Computed values

When neutral interstitial P (P$_{\mathrm{i}}$) in Au$_{4}$FrKP$_{2}$ in I$\bar{4}$m2 (32-atom cell, from the pure elements) is calculated with GGA-PBEsol, the formation energy is 1.72 eV.
We ran HSE on a (0001) film of Sc6Sn2O (about 10 Å thick (on the ordered crystal's own axes)) and found that its computed band gap is 0.00 eV.
When an AsCaIn(110) slab in P4/nmm (11.7 Å film) is calculated with r²SCAN, the surface energy is 0.43 J/m2.
We ran MS1 on a neutral vacant Si site (Va$_{\mathrm{Si}}$) (site 5 of 6) in Pt$_{3}$Si$_{6}$Ti in P3m1 (30-atom cell, from the pure elements) (remark: doubtful: it includes the strain energy of another functional's geometry) and found that its formation energy is 1.16 eV.
When a neutral vacant C site (Va$_{\mathrm{C}}$) in CHf$_{4}$N$_{3}$ in P4/mmm (32-atom cell, from the pure elements) is calculated with SevenNet-l3i5 (machine-learned potential), the formation energy is 1.69 eV.
We ran N12 on a CoRuSc$_{4}$(100) slab in I422 (12.5 Å film) (remark: doubtful: it includes the strain energy of another functional's geometry) and found that its surface energy is 1.44 J/m2.
We ran HSE on Ga$_{2}$Te$_{5}$ (digallium pentatelluride) in I4/m and found that its lattice constant a is 8.117 Å and its lattice constant c is 6.922 Å. In the lab, it shows a = 7.913, c = 6.848 Å (tetragonal).
When 2H-niobium diselenide is calculated with HSE12s, the density of states within about 0.4 eV of the Fermi level is 0.633 states/eV per atom.
When Co$_{3}$Cu$_{4}$ in Imm2 is calculated with PET-OMat-S (machine-learned potential), the volume is 11.4 Å³/atom.
We ran r2SCAN+rVV10 on the (110) surface of CoNiCu3Al5 in P4mm (6.2 Å film) (remark: doubtful) and found that its density of states within about 0.2 eV of the Fermi level is 0.295 states/eV per atom and its spin polarisation near the Fermi level is -4.74 %.
We ran PBEsol+D3 on an As-for-S substitution (As$_{\mathrm{S}}$) (site 2 of 3) in Ba$_{2}$S$_{8}$Sn$_{3}$ in C2/m (1 in 16) and found that its net spin moment of the cell is 1 μB and its largest spin moment on one atom is 0.784 μB.
When a N$_{2}$TaY(10$\bar{1}$0) slab in R$\bar{3}$m (4.6 Å film) is calculated with r2SCAN+SOC, the work function is 3.47 eV.
When W4MoS6Te4 in Cm is calculated with rVV10, the electron effective mass is 0.83 m_e.
When the (010) surface of SrMgZn2F8 in Cmmm (10.6 Å film) is calculated with HSE, the computed band gap is 6.60 eV.
When Hf substituting for Zr in NaZr2AsTe2 in R-3m (1 in 8) is calculated with HSE, the substitution energy is 0.39 eV.
When a Mg$_{2}$O$_{3}$Zn(100) slab in Cmc2$_{1}$ (4.9 Å film) is calculated with HSE, the mean distance to the nearest neighbour is 1.916 Å, the distance between the film's outermost nuclei is 3.270 Å and the shortest distance between two atoms is 1.894 Å.
When a Ca$_{4}$NPd$_{2}$(100) slab in I4/mmm (4.7 Å film) is calculated with HSE03, the density of states within about 0.2 eV of the Fermi level is 0.421 states/eV per atom.
We ran HISS+SOC on an As$_{2}$BaHf(11$\bar{2}$0) slab in R$\bar{3}$m (4.0 Å film) (remark: doubtful: it includes the strain energy of another functional's geometry) and found that its surface energy is 0.57 J/m2.
We ran PBEsol+D3 on a neutral vacant O site (Va$_{\mathrm{O}}$) (site 3 of 3) in K$_{2}$CO$_{3}$ (dipotassium carbonate) in P2$_{1}$/c (24-atom cell, from the pure elements) (remark: doubtful: it includes the strain energy of another functional's geometry) and found that its formation energy is 5.18 eV.
When a MgRhZr(100) slab in P4/nmm (9.7 Å film) is calculated with HSE12s, the computed band gap is 0.00 eV.
When a CaCoGe$_{2}$Pd(100) slab in I$\bar{4}$m2 (6.1 Å film) is calculated with TASK (remark: doubtful), the magnetic moment is 0.23 μB/atom.
When a neutral vacant P site (Va$_{\mathrm{P}}$) (site 2 of 3) in La$_{2}$P$_{4}$Rh$_{3}$Zn in P$\bar{4}$m2 (30-atom cell, from the pure elements) is calculated with MS-B86bl (remark: doubtful: it includes the strain energy of another functional's geometry), the formation energy is 1.88 eV.
We ran GGA-PBEsol on a (100)-oriented surface of LaS$_{2}$ (lanthanum disulfide) in Pnma (4.0 Å film) and found that its surface energy is 0.52 J/m2.
When S$_{4}$Se$_{2}$Sn$_{3}$ in P$\bar{1}$ is calculated with r2SCAN+D3(BJ) (remark: doubtful), the electron effective mass is 0.40 m_e.
We ran GGA-PBEsol on the (010) surface of HgZn3STe3 in Amm2 (17.0 Å film) and found that its computed band gap is 0.28 eV.
We ran PET-MAD-S 1.6 (machine-learned potential) on the (11-20) surface of SrCaCu2P2 in P-3m1 (6.0 Å film) and found that its surface energy is 1.19 J/m2.
We ran GGA-PBEsol on the (10-11) surface of LaAg8Te6 in R-3 (12.6 Å film) and found that its surface energy is 0.33 J/m2.
We ran HISS+SOC on a BrCsO$_{3}$(11$\bar{2}$0) slab in R3m (9.7 Å film) and found that its electron affinity is 1.16 eV.
When a neutral Pt-on-Rh antisite (Pt$_{\mathrm{Rh}}$) in PtRhSi in F$\bar{4}$3m (48-atom cell) is calculated with r²SCAN, the density of states within about 0.4 eV of the Fermi level is 0.291 states/eV per atom.
When a Bi-for-Si substitution (Bi$_{\mathrm{Si}}$) in Hf$_{5}$Si$_{3}$ in P6$_{3}$/mcm (1 in 12) is calculated with mBEEF, the density of states within about 0.4 eV of the Fermi level is 0.488 states/eV per atom.
When a 2D slab of ordered Sb$_{2}$S$_{1.5}$Te$_{1.5}$ in P2/m (1 layer) is calculated with LDA (remark: doubtful: the gap is so narrow that the bands may be crossed or inverted), the computed band gap is 0.04 eV.
When Ir substituting for Ti in MoSi2-type Ti2Pd in I4/mmm (1 in 18) is calculated with r2SCAN+SOC (remark: doubtful: it includes the strain energy of another functional's geometry), the substitution energy is -0.28 eV.